crystal & system & method & result \\
\hline
Pca2₁ HfO$_{2}$ with 6.25% Ce on the cation sites & film orientation (111), +1% biaxial strain, Hf$_{30}$Ce$_{2}$O$_{64}$ simulation cell, one quasi-random structure & r²SCAN+rVV10 & effective coordination number of Ce 6.7; mean bond length of Ce 2.267 Å; effective coordination number of Hf 6.7; mean bond length of Hf 2.140 Å; effective coordination number of O 3.4; mean bond length of O 2.145 Å \\
polar orthorhombic (Pca21) ZrO2 with Ce on 6.25% of the cation sites & (001) film at -1% biaxial strain, one quasi-random Zr30Ce2O64 cell & r²SCAN+rVV10 & effective coordination number of Ce 6.7; mean bond length of Ce 2.257 Å; effective coordination number of Zr 6.8; mean bond length of Zr 2.141 Å; effective coordination number of O 3.4; mean bond length of O 2.145 Å \\
monoclinic (P21/c) Hf0.5Zr0.5O2 with Ce on 6.25% of the cation sites & clamped to the polar phase's (001) plane at +3% biaxial strain, in its own lowest orientation, one quasi-random Hf15Zr15Ce2O64 cell & r²SCAN+rVV10 & effective coordination number of Ce 6.6; mean bond length of Ce 2.256 Å; effective coordination number of Hf 6.6; mean bond length of Hf 2.134 Å; effective coordination number of Zr 6.6; mean bond length of Zr 2.148 Å \\
cerium-doped tetragonal ZrO$_{2}$ (P42/nmc) at 12.5% cation substitution, dopants stacked in consecutive adjacent cation planes normal to the polar structure's b axis & supercell of Zr$_{28}$Ce$_{4}$O$_{64}$, σ$_{ij}$ = 0 for all components & r²SCAN+rVV10 & effective coordination number of Ce 7.8; mean bond length of Ce 2.303 Å; effective coordination number of Zr 6.6; mean bond length of Zr 2.157 Å; effective coordination number of O 3.4; mean bond length of O 2.175 Å \\
Pca2₁ Hf$_{0.5}$Zr$_{0.5}$O$_{2}$ with 12.5% Ce on the cation sites & film orientation (001), +2% biaxial strain, Hf$_{14}$Zr$_{14}$Ce$_{4}$O$_{64}$ simulation cell, one quasi-random structure & r²SCAN+rVV10 & effective coordination number of Ce 6.7; mean bond length of Ce 2.285 Å; effective coordination number of Hf 6.6; mean bond length of Hf 2.147 Å; effective coordination number of Zr 6.6; mean bond length of Zr 2.158 Å \\
monoclinic (P21/c) HfO2 with Ce on 12.5% of the cation sites, with the dopants filling adjacent cation planes in turn, normal to the polar phase's c axis & stress-free, Hf28Ce4O64 cell & r²SCAN+rVV10 & effective coordination number of Ce 6.7; mean bond length of Ce 2.255 Å; effective coordination number of Hf 6.7; mean bond length of Hf 2.132 Å; effective coordination number of O 3.4; mean bond length of O 2.145 Å \\
P21/c Hf$_{0.5}$Zr$_{0.5}$O$_{2}$ co-doped with 6.25% Al and 3.12% Ce on the cation sublattice, charge-compensated by vacancies on 1.56% of O sites & relaxed lattice parameters and positions (zero stress), one Zr$_{15}$Hf$_{14}$Al$_{2}$CeO$_{63}$ SQS, no configurational averaging & r²SCAN+rVV10 & effective coordination number of Ce 6.6; mean bond length of Ce 2.250 Å; effective coordination number of O 3.3; mean bond length of O 2.118 Å \\
Hf$_{0.5}$Zr$_{0.5}$O$_{2}$ with the monoclinic P21/c structure and 6.25% cationic substitution by Ce & relaxed lattice parameters and positions (zero stress), one Hf$_{15}$Zr$_{15}$Ce$_{2}$O$_{64}$ SQS, no configurational averaging & r²SCAN+rVV10 & effective coordination number of Ce 6.7; mean bond length of Ce 2.250 Å; effective coordination number of Hf 6.7; mean bond length of Hf 2.131 Å; effective coordination number of Zr 6.7; mean bond length of Zr 2.144 Å \\